bilayer of a-Al2O3 on top of a-InGaZn4O7, O vacancy with 2 N in place of 2 O beside it (charge 0; 1.3 Å into the amorphous Al2O3 from the interface; nearest its centre are Al at 1.3 Å, N at 1.3 Å and N at 1.8 Å) in a stack by PBEsol on HSE06 geometries (remark: atoms' shifts narrowly missed their lab check; one small model of the interface; includes a wider rearrangement of the stack; atoms move off their sites) → initial-state Zn 2p binding-energy shift caused by the defect (one atom 2.8 Å from the defect's centre) 0.50 eV, initial-state Al 2p binding-energy shift caused by the defect (one atom 2.8 Å from the defect's centre, the lower in value of 2 sorts there) -0.72 eV, initial-state Al 2p binding-energy shift caused by the defect (one atom 2.8 Å from the defect's centre, the higher in value of 2 sorts there) 0.26 eV, initial-state O 1s binding-energy shift caused by the defect (one atom 2.9 Å from the defect's centre, the 3rd highest in value of 3 sorts there) -0.78 eV, initial-state O 1s binding-energy shift caused by the defect (one atom 2.9 Å from the defect's centre, the 2nd highest in value of 3 sorts there) -0.13 eV, initial-state O 1s binding-energy shift caused by the defect (one atom 2.9 Å from the defect's centre, the highest in value of 3 sorts there) 0.02 eV